Computed values

Task: estimate the HISS result for BaAu3In3 (Pmmn).
Answer: calculated band gap 0.00 eV

Task: estimate the r²SCAN+SOC result for the neutral point defect Ti_W in HfWTi3C5 (R3m) (supercell size: 40 atoms, reference: pure elements) (remark: doubtful: it includes the strain energy of another functional's geometry).
Answer: formation energy -2.41 eV

Task: estimate the r²SCAN result for La4RhPd(101) (P4/mcc) (film 9.5 angstroms in thickness).
Answer: surface energy 0.74 J/m²

Task: estimate the PET-OMAD-S (machine-learned potential) result for Sr substituting for La in LaPt2B (P3212) (1 in 9).
Answer: substitution energy 0.85 eV